First-principles data

Ta₆MnFe₅ (space group Immm, No. 71) / DFT-r2SCAN / D(EF) with spin-orbit interaction 0.64 per eV per atom / cohesive energy including spin-orbit coupling 6.01 eV per atom
Cs2LiFe3F12 (space group R-3m) / r²SCAN+U / electron DOS mass mde 9.0 mₑ / Nc at room temperature 6.8e+20 cm^-3 / energy difference from the first conduction band to the next with the same spin 0.10 eV / energy distance to the bottom of the conduction band of opposite spin 0.18 eV / hole effective mass mp* 2.5 mₑ / hole DOS mass mdh 2.4 mₑ